crystal	space group	system	method	result
GaP (gallium monophosphide)	-	Co<sub>Ga</sub> center	HSE06	nearest-neighbour Co–P distance, charge state 0 2.32 Å; distance of the Co atom from the lattice site, charge 0 0.02 Å; nearest-neighbour Co–P distance, charge state -1 2.31 Å; distance of the Co atom from the lattice site, charge -1 0.03 Å; nearest-neighbour Co–P distance, charge state -2 2.26 Å; distance of the Co atom from the lattice site, charge -2 0.11 Å
zinc-blende AlP	F-43m	interstitial Co	DD-RSH-CAM	nearest-neighbour Co–P distance, charge state +2 2.39 Å; nearest-neighbour Co–Al distance, charge state +1 2.49 Å